lattice diffusion of Si in fcc Al by RPBE (remark: the same calculation in r2SCAN missed its lab check) -> relative stability of substitutional Si (energy above the lowest-energy Si state there) 0.00 eV, energy of the Si–vacancy pair on the Al lattice sites above the Si ground-state configuration there 0.59 eV